Calculated properties

Compound & System & Method & Remark & Fermi level above the amorphous Si3N4 VBM at which charge states 0 and -1 have equal formation energy [eV] & Fermi level above the amorphous Si3N4 VBM at which charge states -1 and -2 have equal formation energy [eV] \\
\hline
Si dangling bond (backed by two N and one O) with P in place of the Si near the interface of SiO2 on Si3N4 & 0.7 Å into the amorphous Si3N4 from interface 2 & TASK & one site in one model; the same calculation in HSE06 missed its lab check & 2.01 & 3.25 \\